{"compound": "reaction Ir(C2H4)2(acac)* → Ir(C2H4)(acac)* + C2H4* on Ir(211) precovered with 1.6 acac per nm²", "system": "1.82 nm² cell, acac: acetylacetonate", "method": "rev-vdW-DF2", "remark": "the layer has a lower arrangement that the search missed; the barrier may be too high, as the path starts above the reactants' lowest state; the layer rearranges into a higher form than its reference, and a lower one may exist; the search may have missed a lower arrangement of the layer; DFT didn't follow the whole path", "Ir–C distance in the transition state, breaking bond [angstrom]": 2.14, "magnitude of the TS imaginary frequency with the slab atoms held fixed [cm⁻¹]": 225, "net adsorbate charge at the transition state from Bader analysis [e]": 0.10, "ZPE difference between transition state and initial state [eV]": -0.08}